DFT results

## MgIrAgIn (F-43m, no. 216), Cu at the Ag position, 1 out of 8
GGA-PBEsol results
substitution energy: 0.1 eV

## PbHg3Te4 (P-43m, no. 215), In at the Pb position, 1 out of 4
GGA-PBEsol results
remark: doubtful
substitution energy: -0.6 eV

## InAl5As2Sb4 (P3m1, no. 156), Sn at the Sb position (site 3 of 4), 1 out of 12
GGA-PBEsol results
remark: doubtful
substitution energy: 0.9 eV

## Ti2AlN MAX phase, P at the N position, 1 out of 8
BEEF-vdW results
remark: doubtful: it includes the strain energy of another functional's geometry
substitution energy: 3.1 eV

## Ga3Al3PAs5 (Pmm2), Zn substituting for Ga (next to 3 As and 1 P), 1 in 6
DFT-LDA results
substitution energy: 0.8 eV

## Sc9ZrAl2 (P4/mmm, no. 123), Sn at the Al position, 1 out of 4
PET-OMat-S (machine-learned potential) results
substitution energy: -0.9 eV

## Mo4Ge3Si5 (P4mm, no. 99), Ta at the Mo position (site 4 of 4), 1 out of 16
OFR2 results
remark: doubtful: it includes the strain energy of another functional's geometry
substitution energy: 0.2 eV

## Tl2ReBr6 (C2/m, no. 12), Se at the Br position (site 1 of 2), 1 out of 24
r²SCAN results
remark: not the ground state; doubtful: it includes the strain energy of another functional's geometry
substitution energy: 1.5 eV

## BaAuSn3 (I4mm, no. 107), Cd at the Au position, 1 out of 5
r²SCAN results
remark: doubtful
substitution energy: 0.8 eV

## CdSiP2 chalcopyrite, Se at the Si position, 1 out of 8
PET-OMat-S (machine-learned potential) results
substitution energy: 2.8 eV

## MoPd7 (Fmmm, no. 69), Zn at the Pd position (next to 2 Mo and 10 Pd), 1 out of 28
HSE results
remark: doubtful: it includes the strain energy of another functional's geometry
substitution energy: -0.7 eV

## HgFeC4N4S4 (I-4, no. 82), Br at the S position, 1 out of 8
r²SCAN results
remark: doubtful: it includes the strain energy of another functional's geometry
substitution energy: 1.7 eV